Crystal; Symmetry; Functional; Result
Rb₂Sr₂NpO₆; C2/m, no. 12; r2SCAN shifted to the HSE06 gap; "direct optical absorption onset E_onset at 1 μm⁻¹ 5.35 eV; calculated blueshift of the absorption onset from the bandgap 1.01 eV; direct optical absorption onset E_onset at 10 μm⁻¹ 5.43 eV; linear absorption coefficient (direct transitions, 589 nm) 0.00 per μm; ideal solar cell efficiency for a 0.5 μm thick absorber with direct absorption only 0.0 %"
EuMgAg₅; I4̄m2, no. 119; r²SCAN; "nearest-neighbour bond length d(Mg–Ag) 2.73 Å; shortest Ag–Ag bond length 2.80 Å; nearest-neighbour bond length d(Eu–Ag) 3.12 Å"
C8H4K2O4; P21/c; r2SCAN+rVV10; "G-modulus 9.7 GPa; elastic modulus (E) 25.8 GPa; transverse contraction ratio 0.33; mass per unit volume 1.91 g/cm³; bulk modulus 21.1 GPa; A_U 3.0"
SrAu₅Si₂Bi; P4/mmm, no. 123; r²SCAN; DOS at E_F with SOC 0.37 per eV per atom
ZrVSi; I4/mmm, no. 139; r²SCAN; "nearest-neighbour bond length d(V–Si) 2.59 Å; nearest-neighbour bond length d(Zr–Si) 2.72 Å"
CaHfO₃; Cmcm, no. 63; r²SCAN; "V_zz(Hf) -5.40 ×10²¹ V/m²; EFG asymmetry parameter η at the Hf site 0.80; magnitude of e²qQ/h at the Hf site 440 MHz; highest Hf NQR frequency 87.9 MHz"
Na₂MgHf₂Te₆; C2/m, no. 12; r2SCAN+rVV10; "energy above the convex hull 18 meV per atom; cohesive energy of the solid 3.98 eV per atom; mass per unit volume 5.95 g/cm³; ΔE_f with SOC -1.025 eV per atom"
Hf₄Se; I4̄2d, no. 122; r²SCAN; "elastic constant C11 219 GPa; elastic constant C12 91.0 GPa; elastic constant C13 61.2 GPa; elastic constant C33 226 GPa; elastic constant C44 41.0 GPa; elastic constant C66 48.0 GPa"